First-principles data

## reaction CH3OH* → CH3* + OH* on Mo(110) precovered with 2.3 (Cp) per nm², lateral cell area: 1.75 nm²
RPBE//rev-vdW-DF2 results
remark: the clean surface's cell may differ in width
change in transition-state energy from the clean surface, with both energies relative to the gas: 0.09 eV

## HCl* → Cl* + H* on RhAl(110) (Al/Rh-terminated) with 6.9 Cl/nm² preadsorbed, lateral cell area: 1.01 nm²
optB88-vdW//rev-vdW-DF2 results
remark: the same calculation in rev-vdW-DF2 missed its lab check on clean surfaces' barriers; the clean surface's value is doubtful
change in transition-state energy from the clean surface, with both energies relative to the gas: 0.09 eV

## elementary step Al(CH3)2Cl* → Al(CH3)Cl* + CH3* on IrAl(110) (Al/Ir termination) precovered with 2.9 PF3 per nm², lateral cell area: 1.02 nm²
optB88-vdW//rev-vdW-DF2 results
remark: the same calculation in rev-vdW-DF2 missed its lab check on clean surfaces' barriers; the saddle has no imaginary mode on a rigid slab; the clean surface's value is doubtful
change in transition-state energy from the clean surface, with both energies relative to the gas: 0.35 eV

## Ni(CH2CHCH2)2* → Ni(CH2CHCH2)(CH2CHCH)* + H* on Cl-precovered, Si-terminated NiSi2(111) (7.8 Cl/nm²), lateral cell area: 1.15 nm²
rev-vdW-DF2 results
remark: this method missed its lab check on clean surfaces' barriers; the surface itself rearranges; the layer rearranges into a higher form than its reference, and a lower one may exist; it binds differently on the clean surface
change in transition-state energy from the clean surface, with both energies relative to the gas: 3.11 eV

## the reaction Ru(C2H5)Cp(CO)2* → RuCp(CO)2* + C2H5* on Ru(10-15) precovered with 11.8 H per nm², 1.69 nm² cell
rev-vdW-DF2 results
remark: this method missed its lab check on clean surfaces' barriers; it binds differently on the clean surface
change in transition-state energy from the clean surface, with both energies relative to the gas: 0.83 eV

## reaction Al(CH3)3* → Al(CH3)2* + CH3* on Al-terminated γ-TiAl(110) precovered with 4.4 N(CH3)2 per nm², lateral cell area: 1.37 nm²
optB88-vdW//rev-vdW-DF2 results
remark: the same calculation in rev-vdW-DF2 missed its lab check on clean surfaces' barriers; the saddle has no imaginary mode on a rigid slab; the layer rearranges into a higher form than its reference, and a lower one may exist; it binds differently on the clean surface
change in transition-state energy from the clean surface, with both energies relative to the gas: 1.80 eV

## the reaction Al(CH3)3* → Al(CH3)2* + CH3* on Al-terminated RuAl(100) precovered with 2.5 Me-amd per nm², 1.61 nm² cell, Me-amd: N,N'-dimethylacetamidinate
r²SCAN+rVV10//rev-vdW-DF2 results
remark: the same calculation in rev-vdW-DF2 missed its lab check on clean surfaces' barriers; the layer rearranges into a higher form than its reference, and a lower one may exist; the clean surface's cell may differ in width
change in transition-state energy from the clean surface, with both energies relative to the gas: 0.43 eV

## reaction Rh(acac)(cod)* → Rh(cyclo[CCH2CH2CHCHCH2CH2CH])(acac)* + H* on Rh(211) precovered with 4.5 Si per nm², 1.78 nm² cell, acac: acetylacetonate, cod: 1,5-cyclooctadiene
r²SCAN+rVV10//rev-vdW-DF2 results
remark: the same calculation in rev-vdW-DF2 missed its lab check on clean surfaces' barriers; the clean surface was searched harder than the layer; the slab's lower magnetic state isn't used; it binds differently on the clean surface
change in transition-state energy from the clean surface, with both energies relative to the gas: 0.58 eV

## Ir(111) surface step CH3CH2I(a) → C2H5(a) + I(a) (1.9 MeCp/nm² preadsorbed), lateral cell area: 1.61 nm²
rev-vdW-DF2 results
remark: this method missed its lab check on clean surfaces' barriers; the clean surface's cell may differ in width; further bonds break past the saddle
change in transition-state energy from the clean surface, with both energies relative to the gas: 0.41 eV

## reaction Ni(iPr-dad)2* → Ni(CH3CH(CH3)NCHCHNC(CH3)CH3)(iPr-dad)* + H* on Ni/Si-terminated NiSi(111) precovered with 2.6 H per nm², 1.54 nm² cell, iPr-dad: 1,4-diisopropyl-1,4-diazabutadiene
rev-vdW-DF2 results
remark: this method missed its lab check on clean surfaces' barriers; it binds differently on the clean surface
change in transition-state energy from the clean surface, with both energies relative to the gas: 0.45 eV

## AlCl3* → AlCl2* + Cl* on F-precovered, Al-terminated Al3Ta(110) (15.1 F/nm²), lateral cell area: 1.4 nm²
rev-vdW-DF2 results
remark: this method missed its lab check on clean surfaces' barriers; the surface itself rearranges; counts from the reactant's rearranged layer; the search may have missed a lower arrangement of the layer; may include a further rebuilding of the surface; it binds differently on the clean surface
change in transition-state energy from the clean surface, with both energies relative to the gas: 0.53 eV

## cleavage of Al(CH3)2Cl* into Al(CH3)2* and Cl* on the (110) face of Al/Ni-terminated NiAl predosed with 1.2 iPr-amd per square nanometre, 1.64 nm² cell, iPr-amd: N,N'-diisopropylacetamidinate
RPBE//rev-vdW-DF2 results
remark: the clean surface's cell may differ in width
change in transition-state energy from the clean surface, with both energies relative to the gas: 1.43 eV

## the reaction SiH3CH3* → SiH2CH3* + H* on Si-terminated C54-TiSi2(111) precovered with 4.4 CH3CH(CH3)O per nm², 1.36 nm² cell
rev-vdW-DF2 results
remark: this method missed its lab check on clean surfaces' barriers; the layer has a lower arrangement that the search missed; the saddle has no imaginary mode on a rigid slab; the surface itself rearranges; counts from the reactant's rearranged layer; the top may be too high, as its layer is in a higher form than the reactant's; the search may have missed a lower arrangement of the layer; a reactant or product has no intact minimum; it binds differently on the clean surface; the clean surface's value is doubtful
change in transition-state energy from the clean surface, with both energies relative to the gas: 1.45 eV

## SiH3CH3* → SiH2CH3* + H* on Cl-precovered, Si-terminated CoSi2(111) (9.9 Cl/nm²), lateral cell area: 1.12 nm²
RPBE//rev-vdW-DF2 results
remark: the layer has a lower arrangement that the search missed; the surface itself rearranges; the layer rearranges into a higher form than its reference, and a lower one may exist; may include a further rebuilding of the surface; it binds differently on the clean surface
change in transition-state energy from the clean surface, with both energies relative to the gas: 2.80 eV

## the reaction HCl* → Cl* + H* on Si-terminated NbSi2(10-12) precovered with 5.2 Cl per nm², 1.53 nm² cell
RPBE//rev-vdW-DF2 results
remark: the clean surface's value is doubtful
change in transition-state energy from the clean surface, with both energies relative to the gas: 0.29 eV

## the reaction MoOCl4* → MoCl4* + O* on Si-terminated tetragonal MoSi2(112) precovered with 3.2 N(CH3)2 per nm², 1.24 nm² cell
optB88-vdW//rev-vdW-DF2 results
remark: the same calculation in rev-vdW-DF2 missed its lab check on clean surfaces' barriers; only an estimate, as no saddle converged; the clean surface's value is doubtful; the top lies below the separated reactants or products
change in transition-state energy from the clean surface, with both energies relative to the gas: 0.00 eV